DFT results

| Compound | Symmetry | Method | Result |
|---|---|---|---|
| ZrTi3N4 | Cmmm | DFT (r2SCAN) | plasma frequency 7.2 eV; root-mean-square Fermi velocity 0.71 ×10⁶ m/s; density of states at the Fermi level for both spins 0.41 per eV per atom; electron–phonon coupling constant λ 0.82; transport EPC parameter 1.08; phonon energy at 50% of the integrated transport EPC strength λ_tr 26 meV |
| Ni₄TbB | P6/mmm, hexagonal | DFT (r2SCAN) | plasma frequency 3.6 eV; root-mean-square Fermi velocity 0.42 ×10⁶ m/s; ħω_ln 18 meV; coupling-weighted RMS phonon energy 26 meV; electron-phonon coupling constant λ times mean square phonon energy 160 meV²; median phonon energy weighted by α²F(ω)/ω 17 meV |
| orthorhombic Ni₂BaP₄ | - | DFT (r2SCAN) | ħω_p,a 3.1 eV; Drude plasma frequency along b 4.1 eV; plasma frequency ω_p along c 3.2 eV |
| InIr₂Sc | P4/mmm, tetragonal | PBEsol + SOC | plasma frequency 2.9 eV; root-mean-square Fermi velocity 0.53 ×10⁶ m/s; ħω_ln 13 meV; coupling-weighted RMS phonon energy 17 meV; electron-phonon coupling constant λ times mean square phonon energy 28 meV²; median phonon energy weighted by α²F(ω)/ω 13 meV |
| Hf₂N | P3̄m1, trigonal | PBEsol + SOC | ħω_p,a 4.0 eV; plasma frequency ω_p along c 4.5 eV |
| In₂IrBa | Cmcm, orthorhombic | PBEsol + SOC | ħω_p,a 3.9 eV; Drude plasma frequency along b 2.4 eV; plasma frequency ω_p along c 3.0 eV |
| NiZrP₂ | P4/nmm, tetragonal | DFT (r2SCAN) | plasma frequency 3.9 eV; root-mean-square Fermi velocity 0.60 ×10⁶ m/s; density of states at the Fermi level for both spins 0.24 per eV per atom; electron–phonon coupling constant λ 0.33; transport EPC parameter 0.38; phonon energy at 50% of the integrated transport EPC strength λ_tr 20 meV |
| ordered Hf₀.₅Zr₀.₅C | R3̄m, rhombohedral | DFT (r2SCAN) | ħω_p,a 3.4 eV; plasma frequency ω_p along c 3.5 eV |
| FeB-type NiY | Pnma, orthorhombic | DFT (r2SCAN) | ħω_p,a 3.8 eV; Drude plasma frequency along b 4.0 eV; plasma frequency ω_p along c 2.7 eV |
| Rh₃YSi₂ | Imma, orthorhombic | DFT (r2SCAN) | ħω_p,a 3.9 eV; Drude plasma frequency along b 1.9 eV; plasma frequency ω_p along c 1.9 eV |
| epsilon-TiO | - | DFT (r2SCAN) | plasma frequency 1.9 eV; root-mean-square Fermi velocity 0.41 ×10⁶ m/s; density of states at the Fermi level for both spins 0.09 per eV per atom; electron–phonon coupling constant λ 0.10; transport EPC parameter 0.10; phonon energy at 50% of the integrated transport EPC strength λ_tr 35 meV |
| θ-CuAl2 | I4/mcm | DFT (r2SCAN) | plasma frequency 8.7 eV; root-mean-square Fermi velocity 1.16 ×10⁶ m/s; density of states at the Fermi level for both spins 0.31 per eV per atom; electron–phonon coupling constant λ 0.41; transport EPC parameter 0.39; phonon energy at 50% of the integrated transport EPC strength λ_tr 22 meV |